DFT results

* AgMnSe2 (space group I-42d): GGA-PBEsol (remark: not the ground state) density of states within about 0.2 eV of the Fermi level 0.778 states/eV per atom, largest spin moment on one atom 3.308 μB
* Ti3Ir2NiAl3 (space group P-62m, No. 189): r2SCAN+SOC density of states within about 0.2 eV of the Fermi level 0.255 states/eV per atom
* Ag5Cu3 (space group P4/mmm, No. 123): DFT-LDA density of states within about 0.2 eV of the Fermi level 0.275 states/eV per atom
* BaNaMg2In2 (space group P-3m1, No. 164): LAK density of states within about 0.2 eV of the Fermi level 0.577 states/eV per atom
* CuIr3 (space group Cmmm, No. 65): rev-vdW-DF2 density of states within about 0.2 eV of the Fermi level 1.585 states/eV per atom, mean Fermi velocity 3.105 10⁵ m/s
* Ga3AlN2Sb2 (space group Cmm2, No. 35), on the lattice of Ga3AlN2As2: revTPSS density of states within about 0.2 eV of the Fermi level 0.321 states/eV per atom
* fcc copper, +1% biaxial strain in the (110) plane: r²SCAN density of states within about 0.2 eV of the Fermi level 0.287 states/eV per atom, mean Fermi velocity 11.38 10⁵ m/s, Drude plasma energy (mean over directions) 9.213 eV, resistivity times mean free path, ρλ (mean over directions) 6.629 10⁻¹⁶ Ω m², energy relative to the unstrained cell 2.203 meV/atom, mean in-plane stress, positive in tension 2.856 GPa; vs experiment: unstrained Cu (Fm-3m): plasma energy 9.3 eV (optical constants)
* VRu2 (space group Immm, No. 71), -0.8% biaxial strain in the (100) plane: OFR2 density of states within about 0.2 eV of the Fermi level 1.351 states/eV per atom, mean Fermi velocity 3.349 10⁵ m/s, energy relative to the unstrained cell 2.670 meV/atom, mean in-plane stress, positive in tension -3.634 GPa